Simulation summary

We ran r²SCAN on the O-O pair (O_{C}–O_{i}) in 4H-silicon carbide (4H polytype, charge +2, Cs symmetry, local vibrational mode: the 2nd highest of 2, in a phonon gap) (remark: its lab check passed, but had no case like this) and found that its vibrational frequency in the harmonic approximation is 651 1/cm.

We ran r2SCAN+rVV10 on the band of the antisymmetric C-H stretch of CH2 bonded to C and S (mixed with the antisymmetric C-H stretch of CH3 bonded to C; one mode per cell) at the reacting site after the step EtSH → SEt* + H* (EtSH dissociates at a bond to H) on bare Cu(111) surface (cell area 0.9 nm²) (remark: such values missed their lab check in r2SCAN+rVV10; the product may have lower forms) and found that its vibrational frequency in the harmonic approximation is 3076 1/cm, its anharmonic wavenumber estimated from a Morse potential is 2945 1/cm and its harmonic frequency with H replaced by D is 2276 1/cm.

When the band of the Si-H stretch of SiH2 bonded to two Si (2 modes per cell) at the reacting site after the step Si2H6(g) → Si2H5* + H* (at two bonded surface atoms (bare Si and bare Si)) on otherwise H-covered Si(110) (1.3 nm² cell) is calculated with r2SCAN+rVV10 (remark: the product may have lower forms), the intensity-weighted band center in the harmonic approximation is 2169 1/cm, the anharmonic wavenumber estimated from a Morse potential is 2092 1/cm and the harmonic frequency with H replaced by D is 1559 1/cm.

We ran rev-vdW-DF2 on the band of the Si-O stretch of O bonded to Hf and Si (mixed with the antisymmetric Hf-O stretch of O bonded to Hf and Si; the lower in wavenumber of 2 such; one mode per cell) at the reacting site after the step Hf-O-H* + SiCl4 → Hf-O-SiCl3* + HCl (earlier: HfCl4 binds at O-H and loses Cl as HCl, then H2O replaces the grafted group's Cl with OH, releasing HCl (three times)) on α-cristobalite SiO2(101) with a single-silanol density of 4.9 nm⁻² (cell area 1.6 nm²) (remark: such values missed their lab check in r2SCAN+rVV10; the product may have lower forms) and found that its vibrational frequency in the harmonic approximation is 965 1/cm.

When the C-H pair (C_{O}–H_{i}) in beta-gallium oxide (C2/m, No. 12) (charge +3, at a 3-fold site of O, C1 but nearly Cs symmetry, local vibrational mode: the 3rd highest of 5, a bend or wag of H across its bond to C) is calculated with RPBE at r2SCAN's lattice, the vibrational frequency in the harmonic approximation is 1311 1/cm.

When the band of the Si-Cl stretch of Cl bonded to Si (mixed with the motion of the slab's own bonds; 4 modes per cell) on Cl-terminated Si0.5Ge0.5(100)-(2×1) (one Cl per dimer atom) (cell area 1.2 nm²) is calculated with rev-vdW-DF2 (remark: one random arrangement of the alloy), the intensity-weighted band center in the harmonic approximation is 544 1/cm.

When the Nb-H pair (Nb_{Hf}–H_{i}) in monoclinic hafnium oxide (charge +1, C1 symmetry, local vibrational mode: the 2nd highest of 2, a bend or wag of H across its bond to O) is calculated with RPBE at r2SCAN's lattice, the vibrational frequency in the harmonic approximation is 933 1/cm.

When the band of the bend of OH bonded to two Al (mixed with the rock of CH3 bonded to Si; the lower in wavenumber of 2 such; 2 modes per cell) at the reacting site after the step O-H* + SiMe2(NMe2)2 → O-SiMe2(NMe2)* + HNMe2 on α-Al2O3(0001) (hydroxylated, bridging OH: 15.3 nm⁻²) (cell area 1.4 nm²) is calculated with PBEsol (remark: such values missed their lab check in r2SCAN+rVV10; the product may have lower forms; less sure, as it couples to atoms that were held), the intensity-weighted band center in the harmonic approximation is 813 1/cm.

We ran PBEsol on the band of the symmetric N-H stretch of weakly hydrogen-bonded NH2 bonded to Si (3 modes per cell) at the reacting site after the step N-H* + SiMe3(NMe2) → N-SiMe2(NMe2)* + CH4 on β-phase Si3N4 (0001) surface with areal densities of 6.0 NH2/nm² and 6.0 NH/nm² (cell area 1.5 nm²) (remark: such values missed their lab check in r2SCAN+rVV10; the product may have lower forms) and found that its intensity-weighted band center in the harmonic approximation is 3363 1/cm.

We ran RPBE at r2SCAN's lattice on the F-F pair (F_{N}–F_{N}) in gallium nitride (GaN) (charge +2, C1 symmetry, local vibrational mode: the highest of 2, in a phonon gap) (remark: its lab check passed, but had no case like this) and found that its vibrational frequency in the harmonic approximation is 380 1/cm.

When the band of the N-H stretch of NH bonded to C and Ru (one mode per cell) at the reacting site after the step aniline → NHPh* + H* (aniline dissociates at a bond to H) on bare Ru(0001) (1.0 nm² cell) is calculated with r2SCAN+rVV10 (remark: such values missed their lab check in r2SCAN+rVV10; the product may have lower forms), the vibrational frequency in the harmonic approximation is 3392 1/cm, the anharmonic wavenumber estimated from a Morse potential is 3221 1/cm and the harmonic frequency with H replaced by D is 2480 1/cm.

We ran PBEsol on the band of the bend of PH bonded to Ga, In and P (the higher in wavenumber of 2 such; one mode per cell) at the reacting site before the step PH3(g) + H* → PH2* + H2(g) (at a surface P atom; with one H on each dimer) on H-covered In0.5Ga0.5P(001)-2×2 (1.3 nm² cell) and found that its vibrational frequency in the harmonic approximation is 717 1/cm.

We ran ωB97X-D3(BJ) on gaseous CrOBr⁻ (quintet, anion of: bromooxochromium) and found that its harmonic wavenumber of normal mode 1 of 3 in order of increasing frequency is 104 1/cm, its harmonic wavenumber of normal mode 2 of 3 in order of increasing frequency is 250 1/cm and its harmonic wavenumber of normal mode 3 of 3 in order of increasing frequency is 871 1/cm.

We ran PBEsol on the band of the O-H stretch of weakly hydrogen-bonded OH bonded to three Mg (one mode per cell) at the reacting site after the step O-H* + MoO2Cl2 → O-MoO2Cl* + HCl on hydroxylated MgO(111), with 13.1 bridging OH per nm² (cell area 0.9 nm²) (remark: such values missed their lab check in r2SCAN+rVV10; the product may have lower forms) and found that its vibrational frequency in the harmonic approximation is 3630 1/cm.

When the band of the antisymmetric C-H stretch of CH3 bonded to N (4 modes per cell) at the reacting site after the step SiMe3(NMe2) → SiMe3* + NMe2* on bare AlN(10-10) (cell area 0.9 nm²) is calculated with rev-vdW-DF2 (remark: the product may have lower forms), the intensity-weighted band center in the harmonic approximation is 2882 1/cm.

We ran r2SCAN+rVV10 on the band of the Ti-F stretch of F bonded to Ti (mixed with the motion of the slab's own bonds; one mode per cell) on fluorinated rutile TiO2(110), with 5.2 terminal F and 5.2 bridging F per nm² (cell area 1.1 nm²) (remark: such values missed their lab check in r2SCAN+rVV10; one of several forms of this termination) and found that its vibrational frequency in the harmonic approximation is 771 1/cm.

We ran PBEsol at r2SCAN's lattice on the Mo-O pair (Mo_{In}–O_{i}) in cubic indium oxide (charge +3, C1 symmetry, local vibrational mode: the only one found about its light atoms, mainly a stretch of O-O) (remark: its lab check passed, but had no case like this; the defect has a further local mode, which wasn't calculated) and found that its vibrational frequency in the harmonic approximation is 927 1/cm.

We ran ωB97X-D3(BJ) on gaseous CFI⁺ (doublet, cation of: fluoroiodomethylene) and found that its harmonic wavenumber of normal mode 1 of 3 in order of increasing frequency is 340 1/cm, its harmonic wavenumber of normal mode 2 of 3 in order of increasing frequency is 639 1/cm and its harmonic wavenumber of normal mode 3 of 3 in order of increasing frequency is 1509 1/cm.

When the C-Ta pair (C_{O}–Ta_{Zr}) in monoclinic zirconia (charge -1, at a 4-fold site of O, C1 symmetry, local vibrational mode: the only one, mainly a stretch of Ta-C) is calculated with HSE06 at r2SCAN's lattice (remark: its lab check passed, but had no case like this), the vibrational frequency in the harmonic approximation is 894 1/cm.

When the band of the Ti-Cl stretch of Cl bonded to Mo and Ti (one mode per cell) at the reacting site after the step TiCl4 → TiCl3* + Cl* on bare Mo(110) surface (cell area 1.1 nm²) is calculated with PBEsol (remark: such values missed their lab check in r2SCAN+rVV10; the product may have lower forms), the vibrational frequency in the harmonic approximation is 357 1/cm.

When the Al-N pair (Al_{Ga}–N_{O}) in IGZO (InGaZnO4) (P2/m, No. 10) (Ga and Zn ordered in rows, charge +2, C1 but nearly Cs symmetry, local vibrational mode: the 3rd highest of 4 found about its light atoms, shared by the defect's Al and N) is calculated with RPBE at r2SCAN's lattice (remark: its lab check passed, but had no case like this; the defect has a further local mode, which wasn't calculated), the vibrational frequency in the harmonic approximation is 785 1/cm.

When the band of the bend of GeH bonded to three Ge (6 modes per cell) at the reacting site after the step Si2H6(g) → Si2H5* + H* (at two bonded surface atoms (bare Ge and bare Ge)) on otherwise H-passivated (110) surface of Ge (cell area 1.4 nm²) is calculated with rev-vdW-DF2 (remark: the product may have lower forms), the intensity-weighted band center in the harmonic approximation is 543 1/cm.

We ran PBEsol on the band of the antisymmetric deformation of SiH3 bonded to Si (2 modes per cell) at the reacting site after the step SiH4(g) → SiH3* + H* (at the two atoms of one dimer (bare Si and bare Si)) on clean Si0.75Ge0.25(001)-2×1 (2.4 nm² cell) (remark: the product may have lower forms) and found that its intensity-weighted band center in the harmonic approximation is 885 1/cm.

When gaseous Rh(O)H⁺ (quartet, cation of: hydridooxorhodium) is calculated with ωB97X-D3(BJ), the harmonic wavenumber of normal mode 1 of 3 in order of increasing frequency is 754 1/cm, the harmonic wavenumber of normal mode 2 of 3 in order of increasing frequency is 845 1/cm and the harmonic wavenumber of normal mode 3 of 3 in order of increasing frequency is 2238 1/cm.